Calculations on AuCuSiTe4Zn (space group No. 82) (temperature: 300, bands: hse06, carriers: electrons, doping: 19) with strained cells' stresses (r2SCAN) yield a longitudinal modulus, as AMSET was given it of 87 GPa. Calculations on Rb2CdZn2GeTe6 (space group P212121) with r²SCAN yield a formation energy of -0.61 eV per atom. With r2SCAN+rVV10, we obtain for CdCsRbSnTe4 (space group No. 112) a density of 5.34 g/cm³, an energy above competing phases of 1 meV/atom and a cohesive energy of 2.86 eV/atom. Calculations on NbO4Ti (space group No. 109) (gap: HSE06, wavelength: 589, thickness: 500) with an independent-particle absorption spectrum (r2SCAN+U, shifted to HSE06's gap) yield a calculated height of the onset of absorption above the band gap of 0.23 eV, a refractive index at 589 nm of 3.18 and a birefringence at 589 nm of 1.537. With r²SCAN, we obtain for B2Cs3O6Sc (space group No. 14) a volume of 19.4 Å³ per atom. With the Boltzmann equation for a metal (r2SCAN, scaled by Ziman's formula, with PBEsol's spin-orbit correction), we obtain for P3Te2Zr4 (space group No. 164) (spin-orbit: if heavy) a phonon-limited resistivity at 77 K by Ziman's formula in r2SCAN, with any correction for spin-orbit coupling of 13.37 μΩ cm. With isotropic Eliashberg theory in r2SCAN, we obtain for Ba3Nb4O12 (space group No. 229) (spin-orbit: if heavy) a superconducting temperature by isotropic Eliashberg theory of 0.0 K. With DD-RSH-CAM with spin-orbit coupling, we obtain for As2La4O4S5 (space group No. 1) a calculated excess of the least direct gap over the band gap by DD-RSH-CAM of 0.03 eV. With anisotropic Eliashberg theory in r2SCAN, we obtain for BSTa (space group No. 164) a superconducting temperature by anisotropic Eliashberg theory in r2SCAN of 0.0 K. With r2SCANh, we obtain for F12Li3OS2Ta3 (space group No. 85) an electronic permittivity of 2.59, a lowest optical vibration at Γ of 27 cm⁻¹ and a highest vibration at Γ, with the longitudinal shift of 1003 cm⁻¹. Calculations on BBe2CuS4 (space group No. 31) with PBEsol yield a formation energy of -0.76 eV per atom. With HSE06, we obtain for As3CdIn3Li3P3Zn2 (space group No. 25) (carriers: both) a complexity factor of the holes in HSE06 of 2.0, an assured complexity factor of the holes in HSE06 of 2.0, a least vertical distance from the holes' band to the next, near its edge, in HSE06 of 0.17 eV and a mean mass of the heavier carrier in HSE06 of 0.25 mₑ. Calculations on BaSe2 (space group No. 15) with r2SCAN+rVV10 yield a density of 4.96 g/cm³, an energy above competing phases of 11 meV/atom and a cohesive energy of 4.18 eV/atom. Experimentally, it has a density of 4.94 g/cm³ (ThC2 type, X-ray diffraction). With r²SCAN, we obtain for LaMgY2 (space group No. 166) (spin-orbit: if heavy) a logarithmic mean energy of the phonons that couple in r2SCAN, with any correction for spin-orbit coupling of 7.7 meV, a London penetration depth without defects in r2SCAN, with any correction for spin-orbit coupling of 88 nm, a coherence length without defects in r2SCAN, with any correction for spin-orbit coupling of 117 nm, a spread of the superconducting gap over the Fermi surface in r2SCAN, with any correction for spin-orbit coupling of 72 % and a product of λ and the phonons' mean square energy in r2SCAN, with any correction for spin-orbit coupling of 73 meV². With r²SCAN, we obtain for a (100)-oriented ordered Mg0.25Zn0.75O surface (space group No. 31) a surface energy of 1.27 J/m². Calculations on a (111)-oriented InO6Sc3 surface (space group No. 73) with r²SCAN yield a surface energy of 1.08 J/m². Calculations on a (11-1)-oriented Cu5O12Rb5 surface (space group No. 12) with r2SCAN+U yield a surface energy of 0.19 J/m². With derived from AMSET without the carriers' screening of phonons (r2SCAN's bands fitted to HSE06's, with spin-orbit coupling), and from the phonons' Boltzmann equation (r2SCAN+rVV10), we obtain for PoRa (space group No. 225) (temperature: 300) a peak figure of merit with electrons at 600 K for the lattice scaled from 300 K of 0.19. Calculations on As4Si3 (space group No. 11) with r²SCAN yield a shear modulus of 13 GPa and a Young's modulus of 32 GPa. Calculations on Cu7Co6ScO14 (space group R-3) with r2SCAN+U yield a shear modulus of 67 GPa and a Young's modulus of 180 GPa. With PBEsol, we obtain for the (211) surface of Mg4Pt2H (space group I-42m) a surface energy of 1.19 J/m². With r²SCAN, we obtain for CoGa2GeNi2 (space group No. 65) a density of 7.83 g/cm³, an energy above competing phases of 14 meV/atom, a cohesive energy of 4.22 eV/atom and a states at Fermi level of 0.34 per eV per atom. With r2SCAN+rVV10, we obtain for BH2P (space group No. 156) a formation energy of -0.26 eV per atom. With HSE06+D3, we obtain for Cu2CdSnTe4 (space group I-42m) a magnetic moment of 0.00 μB per atom. With r²SCAN, we obtain for Pb2Sr (space group No. 62) a shear modulus of 12 GPa and a Young's modulus of 31 GPa. With r2SCAN, from the optical spectrum, we obtain for Al2Mo2Nb3Tc (space group No. 5) a plasma energy of the free electrons of 2.59 eV. Calculations on BaCu2LaO6 (space group No. 225) with r²SCAN yield a magnetic moment of 0.00 μB per atom. With r²SCAN, we obtain for CsO6TaW (space group No. 46) an electronic permittivity of 4.55, a lowest optical vibration at Γ of -11 cm⁻¹ and a highest vibration at Γ, with the longitudinal shift of 972 cm⁻¹. Calculations on ordered PbSe0.2S0.8 (space group No. 87) with r²SCAN yield a magnetic moment of 0.00 μB per atom. Calculations on BaNiO3 (space group No. 62) with r2SCAN+U yield a density of 6.12 g/cm³ and an energy above competing phases of -69 meV/atom. Calculations on RhTe2 (space group No. 12) with vdW-DF-cx yield a density of 8.42 g/cm³, an energy above competing phases of -36 meV/atom and a states at Fermi level of 0.20 per eV per atom. Experiment gives RhTe2 (pyrite, Pa-3) a density of 8.84 g/cm³ (polycrystal). Calculations on orthorhombic Ca2Sn (temperature: 600, bands: hse06, carriers: electrons, doping: 19) with phonons at Γ and the response to a field (r2SCAN) yield a static permittivity, as AMSET was given it of 24.3 and a polar phonon's effective energy of 20 meV.